Calculated properties

formula & space group & case & functional & result \\
\hline
Ga2AlN3 & P3m1 & at 20 GPa & PET-MAD-S 1.6 (machine-learned potential) & Tr(κL)/3 at 300 K 201.6 W/m-K; κL perpendicular to c at 300 K 222.3 W/m-K; c-axis component of the lattice thermal conductivity tensor at 300 K 160.3 W/m-K; mean κ_lat of the monoisotopic crystal at T = 300 K 232.7 W/m-K \\
SrMg2P2O8 & P-3 & - & RS-DDH & theoretical Eg (direct) 8.980 eV \\